According to r²SCAN, Fe14CoGe [#65] has an electrons per atom (filled shells, Ge 4p) of 3.4 and a band centre from the Fermi level (filled shells, Ge 4p) of -4.68 eV.
According to r²SCAN+U, CsCuBrF2 [#63] has an electrons per atom (filled shells, Cs 5p) of 6.0, a band centre from the valence band top (filled shells, Cs 5p) of -6.05 eV, an electrons per atom (filled shells, Cu 3d) of 9.2, a band centre from the valence band top (filled shells, Cu 3d) of -3.71 eV, an electrons per atom (filled shells, Br 4p) of 5.6 and a band centre from the valence band top (filled shells, Br 4p) of -1.31 eV.
At the r²SCAN level, Pt4CuGa [#12] shows an electrons per atom (filled shells, Ga 4p) of 2.3 and a band centre from the Fermi level (filled shells, Ga 4p) of -5.10 eV.
At the r²SCAN+rVV10 level, C12H14N6Ni [P-1] shows an electrons per atom (filled shells, Ni 3d) of 8.6, a band centre from the valence band top (filled shells, Ni 3d) of -1.53 eV, an electrons per atom (filled shells, C 2p) of 2.7, a band centre from the valence band top (filled shells, C 2p) of -4.73 eV, an electrons per atom (filled shells, N 2p) of 3.7 and a band centre from the valence band top (filled shells, N 2p) of -4.80 eV.
According to r²SCAN, MgPd2In4 [#166] has an electrons per atom (filled shells, Pd 4d) of 9.4, a band centre from the Fermi level (filled shells, Pd 4d) of -3.43 eV, an electrons per atom (filled shells, In 5s) of 1.2, a band centre from the Fermi level (filled shells, In 5s) of -5.42 eV, an electrons per atom (filled shells, In 5p) of 2.0 and a band centre from the Fermi level (filled shells, In 5p) of -2.87 eV.
According to r²SCAN+rVV10, RbInO [C2/m] has an electrons per atom (filled shells, O 2p) of 5.0 and a band centre from the valence band top (filled shells, O 2p) of -3.48 eV.
At the r²SCAN+U level, kalsilite-type KFeSiO4 shows an electrons per atom (filled shells, K 3p) of 6.0, a band centre from the valence band top (filled shells, K 3p) of -11.48 eV, an electrons per atom (filled shells, Fe 3d) of 5.7, a band centre from the valence band top (filled shells, Fe 3d) of -4.89 eV, an electrons per atom (filled shells, Si 3p) of 0.9 and a band centre from the valence band top (filled shells, Si 3p) of -3.73 eV.
At the r²SCAN level, Fe2Pd9In [#123] shows an electrons per atom (filled shells, Fe 3d) of 6.3, a band centre from the Fermi level (filled shells, Fe 3d) of -4.04 eV, an electrons per atom (filled shells, Pd 4d) of 9.3, a band centre from the Fermi level (filled shells, Pd 4d) of -2.82 eV, an electrons per atom (filled shells, In 5s) of 1.1 and a band centre from the Fermi level (filled shells, In 5s) of -6.00 eV.
According to r²SCAN+rVV10, MgBi2 [#12] has an electrons per atom (filled shells, Bi 6s) of 1.9, a band centre from the Fermi level (filled shells, Bi 6s) of -10.96 eV, an electrons per atom (filled shells, Bi 6p) of 3.6 and a band centre from the Fermi level (filled shells, Bi 6p) of -2.70 eV.
According to r²SCAN+rVV10, C13H10BrNO [#4] has an electrons per atom (filled shells, C 2p) of 2.7, a band centre from the valence band top (filled shells, C 2p) of -5.05 eV, an electrons per atom (filled shells, H 1s) of 0.7, a band centre from the valence band top (filled shells, H 1s) of -6.19 eV, an electrons per atom (filled shells, O 2p) of 4.6 and a band centre from the valence band top (filled shells, O 2p) of -5.02 eV.
According to r²SCAN+U, InV(PO4)2 [C2/m] has an electrons per atom (filled shells, P 3p) of 1.0, a band centre from the valence band top (filled shells, P 3p) of -6.55 eV, an electrons per atom (filled shells, O 2p) of 5.0 and a band centre from the valence band top (filled shells, O 2p) of -4.32 eV.
At the r²SCAN level, Sc4Pt3Al16 [#123] shows an electrons per atom (filled shells, Sc 3d) of 2.1, a band centre from the Fermi level (filled shells, Sc 3d) of -2.29 eV, an electrons per atom (filled shells, Pt 5d) of 9.0, a band centre from the Fermi level (filled shells, Pt 5d) of -5.19 eV, an electrons per atom (filled shells, Al 3p) of 2.2 and a band centre from the Fermi level (filled shells, Al 3p) of -3.99 eV.
According to r²SCAN, SrPd2SnBi [#129] has an electrons per atom (filled shells, Pd 4d) of 9.4, a band centre from the Fermi level (filled shells, Pd 4d) of -3.16 eV, an electrons per atom (filled shells, Sn 5s) of 1.5, a band centre from the Fermi level (filled shells, Sn 5s) of -7.53 eV, an electrons per atom (filled shells, Sn 5p) of 2.9 and a band centre from the Fermi level (filled shells, Sn 5p) of -2.84 eV.
According to r²SCAN, BaCa2MgSi2O8 [#147] has an electrons per atom (filled shells, Ba 5p) of 5.9, a band centre from the valence band top (filled shells, Ba 5p) of -10.02 eV, an electrons per atom (filled shells, Si 3p) of 0.9, a band centre from the valence band top (filled shells, Si 3p) of -3.54 eV, an electrons per atom (filled shells, O 2p) of 5.3 and a band centre from the valence band top (filled shells, O 2p) of -2.02 eV.
At the r²SCAN level, Ca3PdAg [P21/c] shows an electrons per atom (filled shells, Pd 4d) of 9.7, a band centre from the Fermi level (filled shells, Pd 4d) of -2.97 eV, an electrons per atom (filled shells, Ag 4d) of 9.9 and a band centre from the Fermi level (filled shells, Ag 4d) of -5.14 eV.
According to r²SCAN, HfTaW [#74] has an electrons per atom (filled shells, Hf 5d) of 2.9, a band centre from the Fermi level (filled shells, Hf 5d) of -1.25 eV, an electrons per atom (filled shells, Ta 5d) of 4.1, a band centre from the Fermi level (filled shells, Ta 5d) of -1.67 eV, an electrons per atom (filled shells, W 5d) of 5.0 and a band centre from the Fermi level (filled shells, W 5d) of -1.81 eV.